With DFT-LDA, we obtain for Mg2HfBiO6 [R3, no. 146] ((0001) plane strained biaxially by -1.2%) a density of states within about 0.2 eV of the Fermi level of 0.478 states/eV per atom.

With HSE06 hybrid DFT, we obtain for Fe6PtPdNi2 [P4mm, no. 99] (-4.5% (001) biaxial strain, out-of-plane dimension fixed) a density of states within about 0.2 eV of the Fermi level of 0.341 states/eV per atom, a spin polarisation near the Fermi level of -43.21 % and a largest spin moment on one atom of 3.244 μB.

Calculations on RuAl3 [P63/mmc, no. 194] ((11-20) plane strained biaxially by -1%) with DFT (PBEsol) yield a density of states within about 0.2 eV of the Fermi level of 0.268 states/eV per atom, an energy relative to the unstrained cell of 2.844 meV/atom and a mean in-plane stress, positive in tension of -2.971 GPa.

Calculations on La2Rh [R-3m, no. 166] with HSE06 hybrid DFT yield a density of states within about 0.2 eV of the Fermi level of 0.827 states/eV per atom and a mean Fermi velocity of 4.584 10⁵ m/s.

Calculations on alpha-MoB2 ((11-20) plane strained biaxially by -1.5%) with r²SCAN-L yield a density of states within about 0.2 eV of the Fermi level of 0.497 states/eV per atom, a mean Fermi velocity of 6.388 10⁵ m/s, an energy relative to the unstrained cell of 8.338 meV/atom and a mean in-plane stress, positive in tension of -9.822 GPa.

With HSEsol+SOC, we obtain for Pb2ZrTaO6 [Fm-3m, no. 225] a density of states within about 0.2 eV of the Fermi level of 0.442 states/eV per atom.

Calculations on PdAuIn [I4mm] (-1.5% uniaxial strain along [001]) with WC yield a density of states within about 0.2 eV of the Fermi level of 0.371 states/eV per atom and a mean Fermi velocity of 10.11 10⁵ m/s.

With HSE06 hybrid DFT, we obtain for PbSi3C2Ge2 [P-4m2, no. 115] (cell parameters taken from SnSi3C2Ge2) a density of states within about 0.2 eV of the Fermi level of 0.143 states/eV per atom.